DFT results

DFT (LDA) gives ordered K₀.₅Na₁.₅Ga₃ (#107) an electronic DOS in a window of about ±0.4 eV centered on the Fermi energy of 0.149 states/eV per atom and a largest normal-mode wavenumber at the simulation cell's Brillouin-zone center of 322.1 cm⁻¹. DFT (PBEsol) predicts that a neutral C interstitial defect in hexagonal close-packed Ru (calculated in a cell of 36 atoms) has an electronic DOS in a window of about ±0.4 eV centered on the Fermi energy of 0.768 states/eV per atom. DFT (r2SCAN) predicts that a B dopant on a C site (next to 3 Nb and 3 Ta) in C₅NbTa₂Ti₂ (#160) (20% B doping) has an electronic DOS in a window of about ±0.4 eV centered on the Fermi energy of 0.281 states/eV per atom. r²SCAN+rVV10 predicts that a neutral Ti vacancy defect in γ-AlTi (#123) (calculated in a cell of 32 atoms) has an electronic DOS in a window of about ±0.4 eV centered on the Fermi energy of 0.825 states/eV per atom. DFT (PBE) predicts that Sn substituting for Sc in a sheet of ScNbSe2Te2 (16.7% Sn) has an electronic DOS in a window of about ±0.4 eV centered on the Fermi energy of 0.422 states/eV per atom. PBE+D3 gives Sr2Li2AlSn (P63mc) an electronic DOS in a window of about ±0.4 eV centered on the Fermi energy of 0.422 states/eV per atom. BLYP gives Sn3SiGe4 (P-43m) an electronic DOS in a window of about ±0.4 eV centered on the Fermi energy of 0.048 states/eV per atom. DFT (PBEsol) gives a neutral Al vacancy defect (site 1 of 3) in ZrGa2-type Al₂Ti (calculated in a cell of 36 atoms) an electronic DOS in a window of about ±0.4 eV centered on the Fermi energy of 0.555 states/eV per atom. DFT (PBEsol) predicts that a neutral Hf vacancy defect in CHfNTi (#160) (calculated in a cell of 28 atoms) has an electronic DOS in a window of about ±0.4 eV centered on the Fermi energy of 0.205 states/eV per atom. DFT (r2SCAN) predicts that PdPtGe (P1) has an electronic DOS in a window of about ±0.4 eV centered on the Fermi energy of 0.220 states/eV per atom. DFT (LDA) gives CHf (#71) an electronic DOS in a window of about ±0.4 eV centered on the Fermi energy of 0.149 states/eV per atom. rSCAN gives CrHf₄N₆Ti (#65) an electronic DOS in a window of about ±0.4 eV centered on the Fermi energy of 0.302 states/eV per atom, a spin polarization near the Fermi level of 7.37 % and a highest spin moment of any atom of 3.166 μB. PBE+D3(BJ) predicts that AlB2-type B₂Mg has an electronic DOS in a window of about ±0.4 eV centered on the Fermi energy of 0.225 states/eV per atom. DFT (LDA) gives a neutral Cu-on-Sc antisite in CuScSi (#157) (calculated in a cell of 27 atoms) an electronic DOS in a window of about ±0.4 eV centered on the Fermi energy of 0.332 states/eV per atom. DFT (PBE) gives a neutral Mo-on-Ti antisite (site 2 of 2) in MoSi₈Ti₃ (#44) (calculated in a cell of 36 atoms) an electronic DOS in a window of about ±0.4 eV centered on the Fermi energy of 0.440 states/eV per atom. DFT (PBE) predicts that MoRu₃ (#225) has an electronic DOS in a window of about ±0.4 eV centered on the Fermi energy of 1.568 states/eV per atom, a spin polarization near the Fermi level of -6.26 % and a highest spin moment of any atom of 1.021 μB.